{"formula": "Rb5BiCrO3", "sg": "P21/m, monoclinic", "xc": "r2SCAN meta-GGA", "calculated band gap [eV]": 0.1}
{"formula": "RbLuO2", "sg": "R-3m, rhombohedral", "measured": "density 7.6 g/cm³", "xc": "r2SCAN+rVV10", "theoretical density [g cm⁻³]": 7.58, "E_compound − E_competing phases [meV atom⁻¹]": -122, "cohesive energy of the solid [eV per atom]": 5.80}
{"formula": "LiCaTaS4", "sg": "I-4, tetragonal", "xc": "r2SCANh", "calculated smallest valence-to-conduction band separation at the same k-point [eV]": 2.51, "theoretical density [g cm⁻³]": 3.58, "E_compound − E_competing phases [meV atom⁻¹]": 91}
{"formula": "Fe6CoRh", "sg": "I4/mmm", "xc": "r2SCAN meta-GGA", "magnetic moment [μB/atom]": 2.4}
{"formula": "KTlTe2", "sg": "I4/mcm, tetragonal", "xc": "GGA-PBE", "formation enthalpy [eV per atom]": -0.5}
{"formula": "YF3", "sg": "P-3m1, trigonal", "measured": "YF3 (orthorhombic YF3 type, Pnma): density 5.069 g/cm³ (X-ray density, X-ray diffraction)", "xc": "HSE06 hybrid DFT", "calculated smallest valence-to-conduction band separation at the same k-point [eV]": 10.01, "theoretical density [g cm⁻³]": 4.13, "E_compound − E_competing phases [meV atom⁻¹]": 30}
{"formula": "CoPO4·H2O", "sg": "C2/c", "xc": "r2SCAN+U", "largest altermagnetic band splitting [eV]": 0.25, "average AM spin splitting [eV]": 0.049, "energy of the lowest non-altermagnetic order relative to the lowest altermagnetic order [meV per magnetic atom]": 5.7}
{"formula": "Rb3Fe5O9", "sg": "P-3m1, trigonal", "xc": "r2SCAN+U", "largest atom-resolved magnetic moment [μ_B]": 4.01, "magnetisation μ0M [T]": 0.00, "energy of the lowest non-ferromagnetic order relative to the ferromagnetic state [meV per magnetic atom]": -196}
{"formula": "Mg2Ag3", "sg": "P2/m, monoclinic", "xc": "r2SCAN meta-GGA", "formation enthalpy [eV per atom]": -0.1}
{"formula": "InAlSe2", "sg": "P-6m2, hexagonal", "xc": "r2SCAN meta-GGA", "volume [Å³ per atom]": 28}
{"formula": "NaGeN", "sg": "P63mc, hexagonal", "xc": "GGA-PBE", "calculated smallest valence-to-conduction band separation at the same k-point [eV]": 1.77}
{"formula": "MgFe6P4", "sg": "P-6m2", "xc": "r2SCAN meta-GGA", "formation enthalpy [eV per atom]": -0.4}